First-principles data

According to r²SCAN+rVV10, Mn7Fe2O6 (space group C2/m) (remark: doubtful: it includes the strain energy of another functional's geometry) has an enthalpy of formation of -1.32 eV/atom.